* NbCr2Se6 [C2/m], isolated sheet, 2-layer slab: rVV10 E_vac − EF 5.56 eV
* Cr5Al (010) [Cmmm], 12.1-Å-thick slab: optB86b-vdW (remark: doubtful) E_vac − EF 4.97 eV
* Hf3ZrSe7Te [P3m1]: r2SCAN+D3(BJ) length of lattice vector a 3.772 Å, unit-cell parameter c 25.15 Å
* cubic magnesium germanide, Sb atom occupying a Mg lattice site (Sb_Mg), 1-in-32 replacement: DFT (r2SCAN) computed width of the largest electronic gap close to EF 0.338 eV, computed electronic gap between occupied and empty levels 0.000 eV [experimental value: undoped Mg2Ge (antifluorite, Fm-3m): band gap 0.54 eV (298 K)]
* MoVTe4 [Cm], isolated sheet, number of layers: 1: rVV10 (remark: doubtful) density of states within about 0.2 eV of the Fermi energy 0.485 states/eV per atom
* yttrium indium oxide [P63cm], Cu atom occupying an In lattice site (Cu_In), 1-in-6 replacement: hybrid DFT (HSE06) ΔE_sub 3.66 eV
* Fe5Co3Pd2 (101) [P4/mmm], 8.1-Å-thick slab: hybrid DFT (HSE06) E_vac − EF 4.09 eV
* Nb8Rh [I4/mmm], (110) surface, 20.5 Å film: hybrid DFT (HSE06) (remark: doubtful: it includes the strain energy of another functional's geometry) E_surf 2.63 J/m2
* Sc3NiAu2 [P4/mmm], Cu atom occupying a Ni lattice site (Cu_Ni), 1-in-4 replacement: DFT-PBEsol density of states within about 0.4 eV of the Fermi energy 0.806 states/eV per atom
* VMo4 [C2/m], (010) surface, 6.6 Å film: rMS-RPBEl E_vac − EF 4.59 eV
* YBiO2I2 [P4mm], isolated sheet, number of layers: 1: rVV10 (remark: doubtful) electron affinity 4.53 eV
* KIn2ClBr2 [I4/mmm]: HLE16 electron effective mass 0.45 m_0